Relaxed structures from a DFT study of Sb on Se's site in free-standing monolayer 1T-SnSe2

They can include metastable forms and reference structures, such as a clean host or a free molecule. Learned potentials proposed many of the starting structures, and made any amorphous part.

A slab (SbSe71Sn36, charge +1), relaxed in r2SCAN+rVV10:
108
Lattice="22.8928 0 0 -11.4464 19.8258 0 0 0 19" pbc="T T F"
Se 18.932 4.463 7.512
Se 0.062 4.412 7.639
Se 15.078 4.459 7.628
Se -1.892 7.779 7.631
Se 1.95 7.733 7.743
Se 17.118 7.745 7.684
Se -3.818 11.058 7.749
Se 21.077 1.005 7.766
Se 11.365 4.381 7.847
Se 5.704 7.673 7.843
Se 9.492 7.681 7.834
Se 13.296 7.722 7.764
Se 3.832 11.039 7.797
Se 7.619 10.99 7.816
Se 11.429 10.993 7.81
Se 15.245 11.023 7.785
Se 0.03 11.075 7.753
Se -5.717 14.342 7.842
Se 5.736 14.345 7.841
Se 9.548 14.281 7.827
Se 13.358 14.309 7.846
Se -1.892 14.366 7.831
Se 1.939 14.376 7.841
Se 9.531 1.098 7.93
Se 13.394 1.093 7.889
Se 3.726 4.335 7.95
Se 7.555 4.37 7.922
Se -7.623 17.624 7.925
Se -3.812 17.647 7.91
Se 7.661 17.621 7.877
Se 11.47 17.616 7.92
Se 0.026 17.654 7.895
Se 3.872 17.672 7.903
Se 1.926 1.055 7.952
Se 5.698 1.096 7.98
Se 17.35 1.119 7.953
Sn 20.883 3.43 8.851
Sn 16.938 3.437 9.067
Sn -3.806 6.697 9.171
Sn 0.014 6.673 9.237
Sn 15.222 6.653 9.281
Sn -5.719 9.94 9.321
Sn 1.914 9.945 9.341
Sn -1.895 9.96 9.282
Sn 13.271 3.301 9.401
Sn 3.787 6.599 9.42
Sn 11.407 6.605 9.39
Sn 5.704 9.898 9.393
Sn 9.52 9.888 9.4
Sn 13.343 9.904 9.371
Sn -7.615 13.2 9.403
Sn -3.805 13.237 9.386
Sn 0.016 13.248 9.385
Sn 3.831 13.233 9.404
Sn 7.619 13.178 9.402
Sn 11.458 13.166 9.41
Sn 9.567 16.413 9.438
Sn 11.455 0.001 9.489
Sn 15.313 0.01 9.502
Sn 1.769 3.281 9.527
Sn 5.65 3.289 9.546
Sn 9.478 3.298 9.488
Sn 7.594 6.59 9.451
Sn -9.505 16.46 9.481
Sn -5.715 16.516 9.476
Sn -1.897 16.534 9.461
Sn 1.934 16.544 9.462
Sn 5.768 16.523 9.464
Sn -11.382 19.732 9.548
Sn 7.838 19.745 9.504
Sn -3.823 19.82 9.527
Sn -7.646 19.803 9.561
Se -1.911 5.497 10.663
Se 17.256 5.429 10.755
Se -3.809 8.785 10.844
Se 15.342 2.305 10.923
Se 13.393 5.518 10.917
Se -0.03 8.832 10.863
Se 15.299 8.767 10.909
Se -1.902 12.105 10.929
Se 11.453 2.218 11.048
Se 9.538 5.516 11.024
Se 1.812 5.6 10.956
Se 3.777 8.824 10.957
Se 7.609 8.805 10.991
Se 11.453 8.791 10.964
Se -5.7 12.076 10.952
Se 1.91 12.126 10.955
Se 5.71 12.089 10.978
Se 9.535 12.075 10.978
Se 13.378 12.055 10.975
Se -7.601 15.34 11.035
Se 7.635 15.34 11.009
Se 11.47 15.316 11.022
Se -3.797 15.397 11.02
Se 0.021 15.419 11.014
Se 3.848 15.44 11.02
Se 3.707 2.179 11.149
Se 7.6 2.204 11.105
Se 20.063 2.202 11.071
Se 5.672 5.522 11.055
Se 9.553 18.482 11.09
Se -9.485 18.587 11.126
Se -5.711 18.696 11.1
Se -1.883 18.718 11.071
Se 1.949 18.748 11.06
Se 5.826 18.801 11.052
Sb -0.195 2.002 11.488

A slab (SbSe71Sn36, charge +1, net moment 2 μB), relaxed in r2SCAN+rVV10:
108
Lattice="22.8928 0 0 -11.4464 19.8258 0 0 0 19" pbc="T T F"
Se -0.108 4.568 7.612
Se 2.054 0.874 7.669
Se 18.899 4.499 7.746
Se 20.984 1.093 7.833
Se 17.156 1.093 7.939
Se 15.208 4.414 7.942
Se 3.92 4.466 7.892
Se -1.928 7.748 7.916
Se 17.12 7.751 7.924
Se 11.441 17.567 7.939
Se 5.749 1.09 8.05
Se 9.54 1.093 8.042
Se 13.341 1.089 8.007
Se 7.652 4.404 8
Se 11.424 4.403 8.003
Se 1.934 7.703 7.996
Se 5.737 7.72 7.988
Se 9.543 7.712 7.99
Se 13.331 7.724 7.976
Se -3.815 11.03 7.997
Se 0.001 11.019 8.008
Se 3.819 11.018 8.018
Se 7.624 11.02 8.005
Se 11.445 11.02 7.998
Se 15.249 11.03 7.996
Se -5.712 14.311 8.024
Se -1.903 14.311 8.033
Se 1.908 14.315 8.028
Se 5.721 14.311 8.012
Se 9.538 14.31 7.999
Se 13.358 14.296 7.995
Se -7.591 17.575 7.991
Se -3.81 17.619 8.043
Se 0.005 17.62 8.035
Se 3.804 17.614 8.003
Se 7.641 17.614 7.969
Sn 1.811 3.214 8.592
Sn 20.756 3.39 9.138
Sn 19.022 6.655 9.441
Sn 11.445 19.713 9.434
Sn 17.098 3.299 9.479
Sn 15.237 6.619 9.527
Sn -0.036 6.674 9.477
Sn 7.621 19.817 9.514
Sn 5.796 3.31 9.592
Sn 9.56 3.299 9.603
Sn 13.337 3.303 9.574
Sn 7.663 6.624 9.567
Sn 11.448 6.613 9.575
Sn 3.866 6.655 9.568
Sn -1.921 9.942 9.562
Sn 1.908 9.939 9.601
Sn 5.733 9.935 9.586
Sn 9.543 9.921 9.582
Sn 13.346 9.917 9.574
Sn 17.153 9.925 9.564
Sn -3.812 13.214 9.605
Sn 0.003 13.222 9.607
Sn 3.818 13.226 9.603
Sn 7.629 13.217 9.588
Sn 11.445 13.211 9.582
Sn 15.264 13.205 9.594
Sn -5.696 16.488 9.613
Sn -1.894 16.511 9.622
Sn 1.912 16.519 9.606
Sn 5.72 16.524 9.579
Sn 9.522 16.499 9.566
Sn 13.37 16.479 9.561
Sn -7.583 19.742 9.551
Sn -3.779 19.802 9.639
Sn 0.012 19.816 9.613
Sn 3.809 19.817 9.567
Se -1.851 5.38 10.943
Se 19.138 2.259 10.985
Se 17.203 5.493 11.048
Se 15.292 2.216 11.131
Se 5.722 5.518 11.137
Se 13.369 5.517 11.141
Se -3.801 8.751 11.109
Se -0.037 8.775 11.135
Se 15.258 8.794 11.135
Se 11.444 15.44 11.146
Se 9.525 18.748 11.106
Se -9.503 18.757 11.123
Se 5.746 18.76 11.134
Se 7.645 2.206 11.204
Se 11.452 2.202 11.186
Se 9.539 5.51 11.162
Se 3.824 8.802 11.172
Se 7.622 8.805 11.157
Se 11.451 8.808 11.156
Se -5.72 12.102 11.175
Se -1.908 12.097 11.177
Se 1.908 12.119 11.188
Se 5.722 12.116 11.178
Se 9.539 12.126 11.166
Se 13.349 12.111 11.163
Se -7.635 15.415 11.172
Se -3.814 15.403 11.201
Se 0.015 15.411 11.195
Se 3.823 15.426 11.179
Se 7.643 15.43 11.162
Se -5.723 18.71 11.19
Se -1.887 18.72 11.212
Se 1.927 18.727 11.179
Se 3.975 2.113 11.346
Se 1.91 5.696 11.292
Sb 1.586 3.112 11.388

A slab (SbSe71Sn36, charge +2, net moment 1 μB), relaxed in HSE06:
108
Lattice="22.9362 0 0 -11.4681 19.8634 0 0 0 19" pbc="T T F"
Se 19 4.449 7.388
Se 4 4.497 7.403
Se 15.139 4.462 7.443
Se 0.024 4.321 7.491
Se -1.92 7.724 7.499
Se 1.941 7.728 7.521
Se 17.168 7.747 7.535
Se 20.987 1.045 7.595
Se 1.95 1.122 7.58
Se 13.387 1.096 7.642
Se 7.684 4.413 7.584
Se 11.439 4.414 7.595
Se 9.564 7.748 7.579
Se 5.772 7.766 7.551
Se 13.345 7.758 7.562
Se -3.832 11.04 7.597
Se 0.007 11.043 7.585
Se 3.825 11.047 7.601
Se 7.656 11.061 7.608
Se 11.47 11.058 7.618
Se 15.282 11.064 7.62
Se 9.561 14.338 7.645
Se -1.914 14.351 7.641
Se 1.909 14.354 7.641
Se 5.739 1.092 7.655
Se 9.552 1.094 7.654
Se 17.288 1.084 7.724
Se -5.742 14.355 7.666
Se 5.737 14.364 7.666
Se 13.377 14.395 7.692
Se 7.628 17.634 7.737
Se -7.668 17.653 7.716
Se -3.833 17.653 7.676
Se -0.009 17.651 7.656
Se 3.834 17.664 7.678
Se 11.432 17.708 7.769
Sn 20.864 3.409 8.785
Sn 16.95 3.405 8.912
Sn 2.185 3.453 8.853
Sn -3.839 6.676 9.049
Sn 0.015 6.652 9.047
Sn 0.113 0.072 9.053
Sn 5.82 3.317 9.144
Sn 7.668 6.643 9.14
Sn 11.454 6.639 9.147
Sn 3.875 6.687 9.078
Sn 15.247 6.664 9.088
Sn -1.905 9.94 9.13
Sn 1.914 9.947 9.138
Sn 9.559 3.316 9.199
Sn 13.3 3.309 9.165
Sn -5.737 9.95 9.154
Sn 9.558 9.94 9.171
Sn 13.375 9.941 9.174
Sn 5.744 9.951 9.162
Sn -7.633 13.238 9.229
Sn -3.816 13.238 9.203
Sn -0.001 13.242 9.19
Sn 3.811 13.238 9.203
Sn 7.628 13.22 9.21
Sn 11.483 13.218 9.224
Sn -1.909 16.542 9.228
Sn 1.894 16.546 9.227
Sn -3.794 19.848 9.238
Sn -0.014 19.848 9.222
Sn 3.775 19.848 9.249
Sn 9.551 16.429 9.254
Sn -9.517 16.526 9.332
Sn -5.713 16.538 9.263
Sn 5.693 16.531 9.273
Sn -7.573 19.833 9.28
Sn 7.638 19.758 9.336
Se -1.878 5.427 10.53
Se 1.906 5.441 10.578
Se 17.263 5.434 10.591
Se 3.745 2.282 10.674
Se 15.307 2.273 10.7
Se 5.709 5.52 10.669
Se 9.56 5.539 10.73
Se 13.401 5.527 10.686
Se -3.813 8.775 10.685
Se 0.008 8.781 10.673
Se 3.803 8.8 10.702
Se 7.644 8.824 10.724
Se 11.468 8.823 10.729
Se 15.319 8.787 10.711
Se -1.902 12.103 10.742
Se 1.899 12.109 10.747
Se 7.631 2.224 10.774
Se 11.465 2.221 10.775
Se -5.717 12.103 10.766
Se 5.726 12.121 10.767
Se 9.547 12.126 10.763
Se 13.397 12.114 10.779
Se -7.613 15.414 10.844
Se -3.803 15.429 10.801
Se -0.006 15.429 10.785
Se 3.802 15.436 10.808
Se 7.612 15.417 10.83
Se 11.483 15.408 10.832
Se -9.502 18.761 10.828
Se -5.689 18.775 10.835
Se -1.907 18.754 10.803
Se 1.884 18.771 10.805
Se 5.643 18.784 10.846
Se 19.807 2.112 10.92
Se 9.244 18.468 11.244
Sb 21.985 0.787 11.612

A slab (SbSe71Sn36, net moment 1 μB), relaxed in HSE06:
108
Lattice="22.9362 0 0 -11.4681 19.8634 0 0 0 19" pbc="T T F"
Se -0.103 4.529 7.608
Se 2.134 0.834 7.74
Se 18.864 4.537 7.721
Se 20.978 1.087 7.932
Se 3.933 4.478 7.931
Se -1.933 7.742 7.919
Se 17.122 7.78 7.944
Se 17.169 1.079 8.005
Se 15.21 4.426 7.984
Se 1.945 7.707 7.998
Se 5.758 7.742 8.027
Se 9.559 7.733 8.048
Se 13.342 7.753 8.031
Se -3.82 11.044 8.034
Se 0.002 11.037 8.031
Se 3.84 11.048 8.049
Se 5.765 1.063 8.138
Se 9.556 1.089 8.105
Se 13.354 1.087 8.062
Se 7.668 4.411 8.058
Se 11.428 4.416 8.06
Se 7.65 11.071 8.07
Se 11.468 11.078 8.091
Se 15.261 11.073 8.064
Se -5.72 14.333 8.099
Se -1.905 14.324 8.079
Se 1.917 14.337 8.072
Se 5.745 14.348 8.081
Se 9.586 14.404 8.146
Se 13.363 14.375 8.145
Se -7.613 17.579 8.114
Se -3.817 17.638 8.112
Se 3.816 17.639 8.061
Se 7.68 17.648 8.092
Se 0.009 17.65 8.084
Se 11.477 17.791 8.295
Sn 1.831 3.171 8.584
Sn 20.722 3.38 9.041
Sn -0.021 6.653 9.446
Sn 19.041 6.662 9.411
Sn 17.096 3.291 9.503
Sn 15.252 6.635 9.55
Sn 19.122 0.002 9.593
Sn 5.799 3.302 9.639
Sn 13.344 3.309 9.615
Sn 7.672 6.635 9.603
Sn 11.46 6.631 9.616
Sn 3.872 6.657 9.579
Sn -1.918 9.945 9.566
Sn 1.916 9.946 9.604
Sn 13.365 9.947 9.629
Sn 17.185 9.941 9.59
Sn 5.747 9.96 9.611
Sn 9.56 9.951 9.636
Sn -3.816 13.231 9.643
Sn 0.007 13.237 9.629
Sn 3.832 13.251 9.633
Sn 1.918 16.547 9.637
Sn 5.741 16.567 9.645
Sn -7.621 19.762 9.638
Sn 3.808 19.853 9.605
Sn 9.566 3.302 9.651
Sn -7.64 13.236 9.669
Sn 7.655 13.267 9.658
Sn 11.467 13.263 9.705
Sn -5.706 16.517 9.69
Sn -1.896 16.535 9.658
Sn -3.788 19.834 9.693
Sn 0.006 19.849 9.652
Sn -9.542 16.544 9.756
Sn 9.567 16.593 9.755
Sn 0.04 0.086 9.95
Se -1.826 5.292 10.851
Se 19.148 2.317 10.981
Se 17.236 5.509 11.031
Se -3.79 8.73 11.094
Se -0.051 8.754 11.106
Se 7.671 2.213 11.245
Se 11.464 2.205 11.213
Se 15.295 2.229 11.157
Se 5.726 5.539 11.153
Se 9.554 5.527 11.188
Se 13.391 5.537 11.161
Se 3.835 8.814 11.164
Se 7.626 8.818 11.177
Se 11.473 8.82 11.191
Se 15.29 8.801 11.151
Se -5.705 12.092 11.203
Se -1.904 12.098 11.18
Se 1.91 12.131 11.191
Se 5.725 12.132 11.199
Se 9.544 12.139 11.232
Se 13.386 12.115 11.231
Se -3.801 15.413 11.235
Se 0.023 15.425 11.209
Se 3.819 15.447 11.204
Se 7.629 15.443 11.241
Se -5.694 18.751 11.241
Se -1.877 18.751 11.239
Se 1.921 18.76 11.2
Se 5.721 18.814 11.172
Se 1.907 5.728 11.26
Se -7.594 15.383 11.262
Se 11.469 15.442 11.309
Se 9.398 18.764 11.321
Se 3.958 2.122 11.392
Sb 1.578 3.123 11.368
Se -9.331 18.668 11.358

A slab (SbSe71Sn36, net moment 1 μB), relaxed in HSE06:
108
Lattice="22.9362 0 0 -11.4681 19.8634 0 0 0 19" pbc="T T F"
Se 0.026 4.433 7.747
Se 19.041 4.456 7.702
Se 9.548 1.103 7.846
Se 13.374 1.104 7.816
Se 17.203 1.098 7.793
Se 21.025 1.071 7.752
Se 11.455 4.411 7.827
Se 15.27 4.416 7.793
Se -1.907 7.728 7.79
Se 1.93 7.73 7.797
Se 5.736 7.71 7.827
Se 9.553 7.719 7.826
Se 13.373 7.728 7.813
Se 17.19 7.742 7.793
Se -3.826 11.04 7.815
Se 0.001 11.041 7.796
Se 3.825 11.037 7.795
Se 7.651 11.032 7.807
Se 11.47 11.041 7.826
Se 15.286 11.047 7.826
Se 1.907 14.349 7.8
Se 5.734 14.344 7.795
Se -5.737 14.354 7.845
Se -1.918 14.351 7.819
Se 9.57 14.352 7.828
Se 7.651 17.638 7.799
Se -0.008 17.66 7.819
Se 3.819 17.653 7.797
Se 1.947 1.081 7.868
Se 5.729 1.104 7.889
Se 3.789 4.387 7.9
Se 7.624 4.406 7.859
Se 13.376 14.367 7.858
Se -7.648 17.661 7.889
Se -3.831 17.661 7.851
Se 11.475 17.7 7.903
Sn 20.953 3.353 9.126
Sn 17.18 3.303 9.332
Sn -3.827 6.644 9.33
Sn 0.021 6.62 9.345
Sn 7.659 19.846 9.349
Sn 7.642 -0.001 9.428
Sn 9.556 3.308 9.406
Sn 13.373 3.308 9.378
Sn 3.826 6.636 9.406
Sn 7.645 6.62 9.403
Sn 11.466 6.622 9.385
Sn 15.286 6.624 9.361
Sn -5.735 9.938 9.377
Sn -1.906 9.938 9.361
Sn 1.913 9.935 9.358
Sn 5.733 9.938 9.367
Sn 9.557 9.931 9.381
Sn 13.378 9.933 9.384
Sn -7.643 13.244 9.405
Sn -3.822 13.246 9.388
Sn 0 13.245 9.366
Sn 3.822 13.243 9.356
Sn 7.64 13.24 9.367
Sn 11.469 13.243 9.403
Sn 9.545 16.542 9.408
Sn -5.735 16.556 9.427
Sn -1.913 16.554 9.391
Sn 1.909 16.552 9.366
Sn 5.733 16.551 9.359
Sn -0.002 19.861 9.389
Sn 3.821 19.856 9.363
Sn 0 0.013 9.465
Sn 3.81 0.007 9.469
Sn 1.897 3.305 9.457
Sn 5.737 3.302 9.456
Sn -9.547 16.552 9.456
Se 15.31 2.209 10.927
Se 19.178 2.232 10.859
Se -1.901 5.452 10.856
Se 13.393 5.516 10.936
Se 17.226 5.505 10.893
Se -3.814 8.811 10.925
Se -0.01 8.828 10.913
Se 7.644 8.838 10.943
Se 11.471 8.826 10.945
Se 15.299 8.817 10.935
Se 3.83 8.863 10.935
Se -1.907 12.136 10.934
Se 1.91 12.14 10.921
Se 5.729 12.141 10.925
Se 9.547 12.134 10.943
Se 0.006 15.446 10.936
Se 3.821 15.45 10.922
Se 7.619 15.424 10.936
Se 1.917 18.758 10.935
Se 5.73 18.769 10.915
Se 3.875 2.197 11.046
Se 7.68 2.211 10.994
Se 11.488 2.206 10.955
Se 5.737 5.535 10.98
Se 9.568 5.522 10.959
Se 1.917 5.616 10.967
Se -5.723 12.121 10.955
Se 13.382 12.126 10.959
Se -7.63 15.416 10.993
Se -3.811 15.44 10.964
Se 11.456 15.436 10.981
Se -9.519 18.715 11.047
Se 9.474 18.704 10.971
Se -5.718 18.751 10.999
Se -1.898 18.755 10.965
Sb 0.008 2.204 11.298

A slab (SbSe71Sn36, charge -1), relaxed in r2SCAN+rVV10:
108
Lattice="22.8928 0 0 -11.4464 19.8258 0 0 0 19" pbc="T T F"
Se 11.446 4.4 7.747
Se 9.533 7.707 7.742
Se 13.36 7.706 7.743
Se 7.627 11.018 7.745
Se 11.446 11.023 7.743
Se 15.265 11.018 7.744
Se 1.942 1.078 7.773
Se 5.732 1.097 7.78
Se 9.541 1.093 7.759
Se 13.353 1.094 7.762
Se 17.163 1.097 7.79
Se 20.946 1.082 7.784
Se -0.005 4.447 7.777
Se 3.777 4.385 7.839
Se 7.616 4.401 7.767
Se 15.275 4.401 7.77
Se 19.111 4.384 7.843
Se -1.909 7.717 7.781
Se 1.909 7.716 7.781
Se 5.712 7.699 7.765
Se 17.178 7.7 7.766
Se -3.811 11.019 7.754
Se 0 11.02 7.759
Se 3.81 11.02 7.755
Se -5.717 14.322 7.755
Se -1.905 14.321 7.758
Se 1.906 14.321 7.76
Se 5.717 14.323 7.76
Se 9.542 14.336 7.771
Se 13.349 14.334 7.767
Se -7.625 17.618 7.782
Se -3.809 17.62 7.761
Se 0.002 17.62 7.762
Se 3.812 17.621 7.768
Se 7.625 17.62 7.79
Se 11.444 17.667 7.845
Sn 7.628 -0.001 9.344
Sn 11.447 0 9.336
Sn 15.265 0.001 9.35
Sn 9.539 3.3 9.329
Sn 13.353 3.301 9.331
Sn 7.625 6.605 9.332
Sn 11.446 6.609 9.313
Sn 15.267 6.606 9.335
Sn -5.721 9.915 9.325
Sn -1.907 9.909 9.34
Sn 1.905 9.909 9.34
Sn 5.72 9.915 9.325
Sn 9.539 9.913 9.312
Sn 13.354 9.914 9.312
Sn -7.627 13.219 9.326
Sn -3.816 13.217 9.33
Sn 0 13.215 9.333
Sn 3.816 13.217 9.333
Sn 7.628 13.219 9.329
Sn 11.446 13.225 9.336
Sn -5.724 16.525 9.342
Sn -1.909 16.522 9.335
Sn 1.91 16.523 9.338
Sn 5.726 16.525 9.348
Sn 0.002 0.033 9.42
Sn 3.801 0.009 9.368
Sn 19.093 0.01 9.382
Sn -1.881 3.289 9.426
Sn 1.878 3.288 9.413
Sn 5.722 3.289 9.373
Sn 17.168 3.292 9.379
Sn -3.805 6.615 9.374
Sn 0.001 6.592 9.371
Sn 3.805 6.615 9.377
Sn -9.527 16.528 9.376
Sn 9.527 16.529 9.383
Se 7.67 2.209 10.921
Se 11.446 2.208 10.907
Se 15.222 2.21 10.927
Se 5.741 5.516 10.93
Se 9.547 5.513 10.896
Se 13.343 5.514 10.898
Se 17.151 5.52 10.933
Se -3.84 8.843 10.919
Se -0.001 8.833 10.919
Se 3.839 8.843 10.919
Se 7.64 8.817 10.895
Se 11.446 8.812 10.886
Se 15.252 8.819 10.896
Se -5.726 12.114 10.901
Se -1.911 12.122 10.908
Se 1.91 12.121 10.91
Se 5.726 12.112 10.903
Se 9.538 12.104 10.898
Se 13.355 12.105 10.896
Se -7.615 15.383 10.92
Se -3.811 15.413 10.91
Se 0 15.418 10.91
Se 3.811 15.413 10.914
Se 7.616 15.382 10.927
Se 11.448 15.4 10.935
Se -5.705 18.713 10.919
Se -1.9 18.722 10.913
Se 1.9 18.723 10.916
Se 5.705 18.714 10.928
Se 3.907 2.176 10.973
Se 18.987 2.183 10.983
Se -1.934 5.599 10.976
Se 1.93 5.597 10.975
Se -9.47 18.658 10.975
Se 9.475 18.659 10.984
Sb 0.006 2.203 11.258

A slab (SbSe71Sn36, charge -1), relaxed in HSE06:
108
Lattice="22.9362 0 0 -11.4681 19.8634 0 0 0 19" pbc="T T F"
Se 1.954 1.079 7.8
Se 5.74 1.106 7.81
Se 9.556 1.106 7.774
Se 13.379 1.106 7.773
Se 17.196 1.106 7.808
Se 20.983 1.08 7.799
Se 7.628 4.415 7.813
Se 11.467 4.417 7.79
Se 15.307 4.415 7.811
Se -0.001 4.463 7.8
Se -1.917 7.729 7.811
Se 1.917 7.729 7.811
Se 5.726 7.71 7.814
Se 9.552 7.722 7.802
Se 13.384 7.722 7.801
Se 17.21 7.711 7.813
Se -3.825 11.034 7.776
Se 0 11.035 7.767
Se 3.824 11.034 7.775
Se 7.648 11.034 7.791
Se 11.468 11.04 7.802
Se 15.288 11.034 7.791
Se -5.736 14.345 7.776
Se -1.914 14.344 7.753
Se 1.913 14.344 7.752
Se 5.736 14.345 7.774
Se 9.565 14.359 7.812
Se 13.371 14.359 7.813
Se -7.644 17.65 7.81
Se 7.645 17.65 7.808
Se -3.823 17.656 7.767
Se 0 17.658 7.752
Se 3.823 17.656 7.765
Se 3.787 4.394 7.881
Se 19.149 4.395 7.879
Se 11.468 17.697 7.879
Sn 7.643 -0.001 9.343
Sn 11.468 0 9.323
Sn 15.293 -0.001 9.341
Sn 13.379 3.305 9.349
Sn -1.909 9.93 9.344
Sn 1.909 9.93 9.344
Sn -3.823 13.242 9.325
Sn 0 13.241 9.312
Sn 3.822 13.242 9.324
Sn 7.64 13.245 9.35
Sn -5.734 16.556 9.344
Sn -1.912 16.553 9.311
Sn 1.912 16.553 9.31
Sn 5.734 16.556 9.341
Sn 0 0.031 9.424
Sn 3.808 0.008 9.387
Sn 19.128 0.008 9.385
Sn -1.885 3.295 9.426
Sn 1.884 3.295 9.425
Sn 5.735 3.294 9.405
Sn 9.557 3.305 9.35
Sn 17.201 3.294 9.402
Sn -3.809 6.631 9.403
Sn 0 6.604 9.388
Sn 3.808 6.63 9.405
Sn 7.638 6.617 9.375
Sn 11.468 6.621 9.358
Sn 15.297 6.617 9.374
Sn -5.73 9.935 9.351
Sn 5.729 9.935 9.351
Sn 9.557 9.932 9.358
Sn 13.379 9.932 9.359
Sn -7.641 13.244 9.351
Sn 11.468 13.25 9.374
Sn -9.542 16.56 9.404
Sn 9.542 16.56 9.402
Se 7.689 2.202 10.925
Se 11.468 2.2 10.901
Se 15.247 2.202 10.923
Se 5.746 5.525 10.949
Se 9.565 5.516 10.919
Se 13.371 5.516 10.918
Se 17.189 5.524 10.948
Se 7.648 8.836 10.919
Se 11.468 8.828 10.92
Se 15.288 8.836 10.919
Se -3.84 8.868 10.926
Se 0 8.858 10.912
Se 3.84 8.869 10.926
Se -5.728 12.142 10.903
Se 5.728 12.143 10.902
Se 9.551 12.133 10.919
Se 13.385 12.132 10.92
Se -1.909 12.153 10.886
Se 1.909 12.153 10.886
Se -7.619 15.414 10.926
Se -3.81 15.445 10.886
Se 0 15.45 10.87
Se 3.81 15.445 10.884
Se 7.619 15.415 10.924
Se 11.468 15.435 10.948
Se -5.708 18.745 10.911
Se 5.708 18.745 10.909
Se -1.9 18.751 10.885
Se 1.901 18.751 10.884
Se 3.915 2.176 10.983
Se 19.02 2.176 10.981
Se -1.932 5.613 10.982
Se 1.93 5.613 10.983
Se -9.484 18.695 10.982
Se 9.483 18.695 10.981
Sb 0 2.206 11.248

A slab (SbSe71Sn36, charge -2, net moment 1 μB), relaxed in r2SCAN+rVV10:
108
Lattice="22.8928 0 0 -11.4464 19.8258 0 0 0 19" pbc="T T F"
Se 0.252 4.675 7.377
Se 18.548 4.548 7.615
Se -1.895 7.805 7.855
Se 2.028 7.859 7.905
Se 3.847 4.354 8.004
Se 17.01 7.843 8.043
Se 2.028 0.843 8.091
Se 5.786 1.079 8.138
Se 7.614 4.402 8.135
Se 5.769 7.732 8.073
Se -3.861 11.054 8.091
Se 0.033 11.07 8.052
Se 3.858 11.104 8.106
Se -1.902 14.352 8.146
Se 9.579 1.104 8.177
Se 13.381 1.113 8.245
Se 11.437 4.399 8.193
Se 15.199 4.383 8.214
Se 9.532 7.742 8.167
Se 13.313 7.729 8.169
Se 15.229 11.046 8.171
Se 7.663 11.068 8.188
Se 11.42 11.06 8.221
Se -5.712 14.31 8.19
Se 1.95 14.37 8.176
Se -3.785 17.602 8.182
Se 0.03 17.636 8.204
Sn -2.007 4.028 8.275
Se 13.338 14.342 8.27
Se 5.776 14.43 8.262
Se 9.554 14.414 8.332
Se -7.615 17.541 8.264
Se 3.872 17.665 8.303
Se 17.245 1.054 8.361
Se 11.477 17.637 8.429
Se 7.686 17.789 8.463
Se 21.172 1.523 8.701
Sn 0.083 6.717 9.309
Sn 1.842 3.21 9.438
Sn 18.969 6.729 9.467
Sn 3.82 6.608 9.563
Sn -1.907 9.929 9.581
Sn 1.932 9.956 9.613
Sn 7.68 0 9.745
Sn 5.697 3.296 9.686
Sn 7.616 6.614 9.707
Sn 15.211 6.62 9.726
Sn -5.74 9.939 9.709
Sn 5.722 9.929 9.696
Sn -3.792 13.209 9.724
Sn 0.015 13.227 9.702
Sn -7.518 19.809 9.735
Sn 11.458 0.013 9.79
Sn 9.511 3.317 9.752
Sn 13.307 3.32 9.811
Sn 11.417 6.622 9.767
Sn 9.527 9.923 9.771
Sn 13.337 9.923 9.771
Sn -7.608 13.189 9.796
Sn 3.834 13.25 9.759
Sn 7.636 13.241 9.836
Sn -5.671 16.491 9.794
Sn -1.88 16.523 9.752
Sn 1.923 16.538 9.807
Sn 15.248 0.032 9.895
Sn 17.133 3.285 9.862
Sn 11.441 13.224 9.863
Sn -9.454 16.428 9.919
Sn 5.738 16.562 9.918
Sn 9.533 16.559 10.026
Sn -11.077 19.613 10.11
Sn 19.007 0.069 10.219
Se -1.845 5.173 10.596
Sb -0.573 2.321 10.941
Se 1.806 5.547 10.984
Se -0.004 8.735 11.088
Se 3.732 2.226 11.221
Se 5.655 5.507 11.227
Se 17.197 5.592 11.229
Se -3.78 8.815 11.197
Se 3.777 8.796 11.194
Se 7.578 2.23 11.308
Se 9.487 5.526 11.328
Se 7.602 8.808 11.301
Se 15.276 8.818 11.309
Se -5.674 12.065 11.327
Se -1.885 12.071 11.254
Se 1.909 12.072 11.273
Se 5.703 12.095 11.339
Se -3.757 15.395 11.342
Se 0 15.406 11.335
Se -5.647 18.731 11.347
Se -1.887 18.713 11.347
Se 11.395 2.225 11.367
Se 15.176 2.267 11.428
Se 13.336 5.541 11.354
Se 11.417 8.83 11.35
Se 9.527 12.09 11.402
Se 13.363 12.095 11.39
Se -7.539 15.336 11.43
Se 3.798 15.399 11.406
Se 1.873 18.729 11.415
Se 18.949 2.323 11.533
Se 7.587 15.387 11.503
Se 11.514 15.393 11.506
Se -9.228 18.562 11.57
Se 5.629 18.688 11.582
Se 9.554 18.733 11.623
